Calculated properties

LaB3N4 in P-6m2; r2SCAN, of the electrons alone, at long wavelengths; refractive index n 2.233; birefringence Δn 0.156
BaP2 in P21/c; r2SCAN+rVV10; ρ 4.14 g/cm3; energy relative to the most stable decomposition products -5 meV/atom; cohesion energy 4.12 eV atom⁻¹
NO2ClF2 in P2/m; r2SCAN+D4; net magnetization 0.00 Bohr magnetons per atom
HgLi2Cl4 in I-42m; r2SCAN+rVV10; max. k_t² 10.8 %; d_33,max 25.9 pC/N; piezoelectric coefficient e_33 along the direction of its maximum 0.43 C/m²; maximum e31,f 0.51 C/m²; piezoelectric voltage coefficient g_33 along the direction of its maximum 361.2 mV m/N; max. harvester FoM e31,f²/ε 3.8 GPa
TiLuN2 in R-3m; DFT-r2SCAN; bulk modulus 235 GPa
cadmium cyanamide (CdCN2) in R3m; DFT-r2SCAN; E_f 0.10 eV atom⁻¹
LiLaMg2 in Fm-3m; DFT-r2SCAN; E_f -0.03 eV atom⁻¹
barium digermanide (BaGe2) in P6/mmm; DFT-r2SCAN; E_f -0.54 eV atom⁻¹
hafnium silicon telluride (HfSiTe) in P4/nmm, wavelength: 633, thickness: 10; PBEsol, from the optical spectrum; conduction-electron plasma energy 3.35 eV
ZrO(ClO2)2 in P4bm; r2SCAN, of the electrons alone, at long wavelengths; birefringence Δn 0.079; refractive index n 1.759
Ga5Mg3Sr2 in C222; DFT-r2SCAN; E_f -0.43 eV atom⁻¹
CoScP in Pnma; DFT-r2SCAN; largest atom-resolved magnetic moment 0.99 μ_B; saturation magnetisation μ_0M_s 0.25 T; spin polarization ratio at the Fermi energy (absolute value) 13 %; magnetic energy difference ΔE = E_other − E_FM (lowest-energy other order) 29 meV per magnetic atom
Sn2NBr in C2/c; DFT-HSE06; theoretical minimum direct band gap 1.86 eV
PtAuInSn in P3m1; DFT-r2SCAN; atomic volume 21.4 Å³ per atom
Cd4CuRbAs2 in R-3m; DFT-PBE; ρ 5.78 g/cm3; energy relative to the most stable decomposition products 42 meV/atom; cohesion energy 1.82 eV atom⁻¹; DOS(E_F) 0.12 per eV per atom
lithium zinc iodide (Li2ZnI4) in Pnma; r2SCAN+rVV10; E_f -1.07 eV atom⁻¹
AlYSi in Cmcm; DFT-r2SCAN; E_f -0.67 eV atom⁻¹
LiAlSe2 in I-42d; DFT-r2SCAN; absorption length at 30.4 nm (TDDFT) 354.6 nm; absorption length at 58.4 nm (TDDFT) 32.4 nm; reflectivity at 30.4 nm (TDDFT) 0.13 %; reflectivity at 58.4 nm (TDDFT) 3.8 %; 1/e absorption depth at 30.4 nm normalised to that at 58.4 nm 10.9
Na2BeF4 in R-3; r2SCAN+rVV10 (remark: without LO-TO splitting); top zone-centre optical mode 885 1/cm
ZnCu2I2Cl4 in P2; r2SCAN+rVV10; net magnetization 0.00 Bohr magnetons per atom
Bi3O2S3 in I4/mmm; r2SCAN+rVV10; closest approach in energy of the next band to the lowest conduction band in the vicinity of the CBM 0.00 eV; minimum VB1–VB2 splitting over states near the VBM 0.16 eV; max(⟨m_e*⟩, ⟨m_h*⟩) 1.08 m0
Al7Ca3Li2 in R-3m; DFT-PBEsol; E_f -0.27 eV atom⁻¹
Ni4MgTh in F-43m; DFT-r2SCAN; ρ 9.33 g/cm3; energy relative to the most stable decomposition products -27 meV/atom; cohesion energy 4.73 eV atom⁻¹; DOS(E_F) 0.36 per eV per atom
Hf2BaS4 in P2/m; r2SCAN+rVV10; current spin polarisation (positive for majority spin) 0.0 %; RMS Fermi velocity v_F,rms 5.80 10⁵ m/s; smallest principal plasma frequency 1.47 eV; ρλ product 22.6 10⁻¹⁶ Ω m²; ρ_0λ along the optimal transport axis 14.8 10⁻¹⁶ Ω m²; product of bulk resistivity and mean free path along the least favourable axis 133.8 10⁻¹⁶ Ω m²